Simulation summary

formula & symmetry & system & theory & remark & result \\
\hline
yttrium cobalt ruthenium phosphide Y$_{2}$CoRu$_{3}$P$_{4}$ & C222 & +1% biaxial strain in the (001) plane & PET-OMat-S (machine-learned potential) & - & volume 15.5 Å³ per atom \\
Ru-Pt compound RuPt & P4/mmm & - & GAM & - & volume 14.7 Å³ per atom \\
strontium palladium tin phosphide SrPd$_{2}$SnP & I4mm & - & HSE & - & energy of formation -0.86 eV per atom \\
potassium niobium sulfide KNbS$_{2}$ & P$\bar{6}$m2 & - & GGA-PBEsol & - & bulk modulus 78 GPa \\
open-framework elemental silicon (Si24) & - & -1% biaxial strain in the (010) plane & r²SCAN & - & energy relative to the unstrained cell 2.507 meV/atom; mean in-plane stress, positive in tension -1.883 GPa \\
ordered Ga$_{0.625}$In$_{0.375}$As & P3m1 & - & GGA-PBEsol & without LO-TO splitting & top optical phonon 260 cm⁻¹ \\
Zr-Co-Ni-Zn compound ZrCoNiZn & F$\bar{4}$3m & +1% uniaxial strain along [111] & HSE & without LO-TO splitting & top optical phonon 232 cm⁻¹ \\
ordered CuGaSe$_{1.5}$S$_{0.5}$ & C2 & at 2 GPa & HSE & - & lowest optical phonon at the zone centre (negative if imaginary) 64.01 cm⁻¹ \\
GeSi$_{5}$ & P3m1 & -1.5% biaxial strain in the (0001) plane & LDA & - & energy relative to the unstrained cell 6.344 meV/atom; mean in-plane stress, positive in tension -3.420 GPa \\
TiMoCAs & P$\bar{6}$m2 & - & PET-OMat-S (machine-learned potential) & - & elastic constant C44 144.0 GPa; Poisson's ratio (Hill average) 0.264; longitudinal speed of sound in a polycrystal 6.870 km/s; transverse speed of sound in a polycrystal 3.891 km/s; elastic Debye temperature 544.4 K \\
PtPbPO$_{6}$ & P312 & - & HSE & - & volume 11.6 Å³ per atom \\
ordered PbSn$_{0.5}$Ge$_{0.5}$P$_{2}$ & I$\bar{4}$ & on the lattice of Cd2SnGeP4 & PET-MAD-S 1.6 (machine-learned potential) & - & lowest optical phonon at the zone centre (negative if imaginary) -92.93 cm⁻¹ \\